DFT results

Na5Co2O5 (C2/c) by r²SCAN+U → hole effective mass at 3 degrees from the crystallographic c direction 5.2 m₀, hole eff. mass (b direction) 5.7 m₀, effective hole mass along a direction tilted 3° from the normal to the b–c plane 11 m₀
Ti3CrB4 (Pmmm, orthorhombic) by r²SCAN → average volume per atom 10.0 Å³/atom